Simulation summary

Calculations on Ni(iPr-amd)2 adsorbed on Al/Ni-terminated NiAl(110) (iPr-amd: N,N'-diisopropylacetamidinate) with rev-vdW-DF2 yield a minimum Ni-Ni bond length between adsorbate and surface of 2.64 Å, a shortest Ni–Al bond length between adsorbate and surface of 2.67 Å, a shortest N–Al bond length between adsorbate and surface of 1.98 Å, a d_max(C-C) within the adsorbate of 1.54 Å, a longest Ni–N bond in the adsorbed species of 2.20 Å and a longest C–N bond in the adsorbed species of 1.51 Å.